First-principles data

| Formula | Symmetry | Theory | Result |
|---|---|---|---|
| YMgInAl | #47 | r2SCAN | mean Y Bader volume 17.5 Å3; mean Mg Bader volume 8.1 Å3; mean In Bader volume 34.1 Å3; mean Al Bader volume 29.7 Å3 |
| Y₂NiRh₂ | #71 | r2SCAN | mean Y Bader volume 15.3 Å3; mean Ni Bader volume 17.4 Å3; mean Rh Bader volume 23.2 Å3 |
| MnGeO | #31 | r2SCAN | mean Mn Bader volume 10.8 Å3; mean Ge Bader volume 18.5 Å3; mean O Bader volume 12.2 Å3 |
| Rh₃Se₂ | #15 | r2SCAN | mean Rh Bader volume 15.5 Å3; mean Se Bader volume 17.1 Å3 |
| La2Bi7O14 | P1 | r²SCAN+rVV10 | mean La Bader volume 18.7 Å3; mean Bi Bader volume 21.7 Å3; mean O Bader volume 14.8 Å3 |
| K₃Ca₂TcO₆ | #12 | r2SCAN | mean K Bader volume 17.8 Å3; mean Ca Bader volume 11.8 Å3; mean Tc Bader volume 10.2 Å3; mean O Bader volume 14.8 Å3 |
| BaAgInSe3 | P21/m | r²SCAN+rVV10 | mean Ag Bader volume 18.9 Å3; mean Ba Bader volume 27.1 Å3; mean In Bader volume 17.1 Å3; mean Se Bader volume 32.1 Å3 |
| MgZr4 | I4/m | r2SCAN | mean Mg Bader volume 7.3 Å3; mean Zr Bader volume 26.7 Å3 |
| KPbPuCl6 | P42nm | r²SCAN+U | mean K Bader volume 21.2 Å3; mean Pb Bader volume 25.0 Å3; mean Pu Bader volume 20.9 Å3; mean Cl Bader volume 36.6 Å3 |
| VMoGaC | P-6m2 | r2SCAN | mean V Bader volume 9.5 Å3; mean Mo Bader volume 13.6 Å3; mean Ga Bader volume 17.0 Å3; mean C Bader volume 9.9 Å3 |
| K3Mo2Br9 | P63/m | r²SCAN+U+rVV10 | mean K Bader volume 23.3 Å3; mean Mo Bader volume 15.0 Å3; mean Br Bader volume 37.5 Å3 |
| Sc₃AuC | #74 | r2SCAN | mean Sc Bader volume 11.3 Å3; mean Au Bader volume 37.5 Å3; mean C Bader volume 17.9 Å3 |
| CaNiIrSi₂ | #119 | r2SCAN | mean Ca Bader volume 12.4 Å3; mean Ni Bader volume 13.8 Å3; mean Ir Bader volume 24.2 Å3; mean Si Bader volume 14.6 Å3 |
| SrLa₂P | #160 | r²SCAN+rVV10 | mean Sr Bader volume 40.2 Å3; mean La Bader volume 38.0 Å3; mean P Bader volume 34.5 Å3 |
| Pt₂Cu₅Al | #55 | r2SCAN | mean Pt Bader volume 19.9 Å3; mean Cu Bader volume 11.3 Å3; mean Al Bader volume 5.5 Å3 |
| MgIr₃B | #189 | r2SCAN | mean Mg Bader volume 5.4 Å3; mean Ir Bader volume 18.5 Å3; mean B Bader volume 6.1 Å3 |
| NbCo₄Zn | #216 | r2SCAN | mean Nb Bader volume 13.9 Å3; mean Co Bader volume 12.0 Å3; mean Zn Bader volume 12.4 Å3 |
| NaLa₂RuO₆ | #14 | r2SCAN | mean Na Bader volume 7.1 Å3; mean La Bader volume 18.2 Å3; mean Ru Bader volume 9.6 Å3; mean O Bader volume 13.3 Å3 |
| RhPd₂In₆ | #164 | r2SCAN | mean Rh Bader volume 22.1 Å3; mean Pd Bader volume 22.1 Å3; mean In Bader volume 21.2 Å3 |
| SrRh₆SiP₃ | #187 | r2SCAN | mean Sr Bader volume 15.1 Å3; mean Rh Bader volume 15.3 Å3; mean Si Bader volume 9.3 Å3; mean P Bader volume 14.3 Å3 |
| C₁₂H₁₀Cl₂HgN₂O₄ | #2 | r²SCAN+rVV10 | mean N Bader volume 13.4 Å3; mean H Bader volume 5.0 Å3; mean Hg Bader volume 19.1 Å3; mean C Bader volume 9.3 Å3; mean O Bader volume 17.6 Å3; mean Cl Bader volume 29.3 Å3 |
| SrSiO3 | R-3c | r2SCAN | mean Sr Bader volume 17.9 Å3; mean Si Bader volume 2.9 Å3; mean O Bader volume 17.7 Å3 |
| C₁₃H₁₁N₃O₅ | #4 | r²SCAN+rVV10 | mean C Bader volume 9.0 Å3; mean H Bader volume 5.8 Å3; mean O Bader volume 15.7 Å3; mean N Bader volume 11.5 Å3 |
| Ag₂BiGeS₄ | #31 | r²SCAN+rVV10 | mean Ag Bader volume 21.1 Å3; mean Bi Bader volume 28.2 Å3; mean Ge Bader volume 13.3 Å3; mean S Bader volume 25.4 Å3 |
| ScCo₄In | #186 | r2SCAN | mean Sc Bader volume 10.4 Å3; mean Co Bader volume 13.7 Å3; mean In Bader volume 17.8 Å3 |
| Tl₂LaPuSe₄ | #10 | r²SCAN+rVV10 | mean Tl Bader volume 31.8 Å3; mean La Bader volume 22.1 Å3; mean Pu Bader volume 22.0 Å3; mean Se Bader volume 34.7 Å3 |
| Sr₃Co₂Sn₇ | #65 | r2SCAN | mean Sr Bader volume 19.5 Å3; mean Co Bader volume 17.6 Å3; mean Sn Bader volume 30.6 Å3 |
| MoNiSi | #62 | r2SCAN | mean Mo Bader volume 14.1 Å3; mean Ni Bader volume 11.6 Å3; mean Si Bader volume 11.9 Å3 |
| MgCuAu₄ | #12 | r2SCAN | mean Mg Bader volume 5.4 Å3; mean Cu Bader volume 11.9 Å3; mean Au Bader volume 20.4 Å3 |
| Zn₂In₃ | #194 | r2SCAN | mean Zn Bader volume 18.2 Å3; mean In Bader volume 25.3 Å3 |
| AgAl₇ | #2 | r2SCAN | mean Ag Bader volume 21.6 Å3; mean Al Bader volume 15.4 Å3 |
| YMgIr | #62 | r2SCAN | mean Y Bader volume 15.8 Å3; mean Mg Bader volume 6.5 Å3; mean Ir Bader volume 39.0 Å3 |